{"compound": "the reaction RuF5* → RuF4* + F* on Ru(0001) precovered with 7.9 NH per nm²", "system": "1.02 nm² cell", "method": "rev-vdW-DF2", "remark": "this method missed its lab check on clean surfaces' barriers; the layer rearranges into a higher form than its reference, and a lower one may exist", "activation barrier relative to the adsorbed reactant [eV]": 0.62, "transition-state energy relative to the gas-phase reactant [eV]": -3.58, "ΔE_TS relative to the clean surface (gas-phase reference for both) [eV]": 0.57}
{"compound": "SiF4 on an aminated monoclinic HfO2(001) slab with 3.8 bridging NH2 and 3.8 bridging OH per nm²", "system": "coverage 0.95 per nm², intact", "method": "RPBE-D3//r²SCAN+rVV10", "remark": "not checked against measurements; the surface is metastable, as it has a lower form", "energy of adsorption, negative when adsorption is favorable [eV]": -0.70}
{"compound": "α-AlF3(01-12) at its sixfold-coordinated site", "system": "reaction Al* + 3 F* + 3 CH3COOH(g) → Al vacancy + Al(CH3COO)3(g) + 3 HF(g) at a top Al atom (originally bonded to 6 F), 1.92 nm² cell", "method": "r²SCAN+rVV10", "remark": "this method missed its lab check on which materials etch", "overall ΔE per removed atom [eV]": 5.32}
{"compound": "polar orthorhombic (Pca21) Hf0.5Zr0.5O2 with Y on 9.38% of the cation sites and V on 9.38% of the cation sites", "system": "stress-free, one quasi-random Hf13Zr13Y3V3O64 cell", "method": "HSE06", "remark": "not checked against measurements; the polar phase is strongly distorted; uncertain, as one strain is very soft", "bulk modulus (Voigt–Reuss–Hill average) [GPa]": 151, "Hill average of the shear modulus, μ_H [GPa]": 53}
{"compound": "ligand exchange [Ge(H2O)4]²⁺ + HPO4²⁻ ⇄ [Ge(H2PO4)(OH)(H2O)]⁰ + 2 H2O in aqueous medium", "system": "ligand, in any protonation state: phosphate", "method": "ωB97M-V/SMD//B3LYP-D4 with no outer waters", "remark": "this method missed its lab check; the method's mean absolute error on like measurements is 9.3 log units", "binding constant expressed as log10 K at 25 °C": 30.5, "standard Gibbs energy of reaction (Δ_rG°) at 25 °C [kJ mol⁻¹]": -174.1}
{"compound": "Si-for-Mo substitution at the coincidence interface of O-terminated α-quartz SiO2(0001) on tetragonal MoSi2(110)", "system": "one antisite atom per 1.59 nm², matched at 9:7 surface cells, rotated by 19°, SiO2 strained by 4.4% and 4%", "method": "r²SCAN", "remark": "this method missed its lab check; an idealized interface, with no sites tried inside the SiO2; the partner has distorted; the conductor would break within itself first; the fracture surfaces are metastable; the bare oxygen-rich face may have a lower form", "Rice–Wang cohesion change ΔW_sep per antisite atom on the MoSi2 fracture surface (negative means embrittling, positive means strengthening) [eV]": -0.84, "change in the work of separation per unit area for an antisite atom on the MoSi2 fracture surface [J/m²]": -0.08}
{"compound": "oxidation of the Si–Si bond in the silicon cluster model Si(OH)3-SiH2SiH3 by HO2⁻ in aqueous solution", "system": "3 further explicit waters, etchant at 1 mol/L, multistep oxidation", "method": "r²SCAN-D4/SMD//B3LYP-D4", "remark": "this method missed its lab check", "activation free energy at 25 °C (largest rise from the reactants or any earlier minimum) [kJ mol⁻¹]": 35.1, "decadic logarithm of the Eyring–Polanyi rate per bond in s⁻¹ at 25 °C with etchant at 1 mol dm⁻³": 6.7}
{"compound": "ZrHfO4", "space_group": "Pc", "system": "lanthanum atom occupying a hafnium lattice site neighboring a gallium atom occupying a hafnium lattice site, polar orthorhombic phase, Hf and Zr in alternate (001) planes, charge -1, spin 1/2, about C1 symmetry, nucleus: Ga with 4 O at 1.88 to 1.93 Å, part of the defect, 2.81 Å from the atom with the most spin", "method": "PBEsol on HSE06 geometries", "remark": "this charge is never the stable one", "⁶⁹Ga nuclear quadrupole coupling eQV_zz/h [MHz]": -30.5, "spin density integrated over the atom's Voronoi cell [electrons]": -0.004}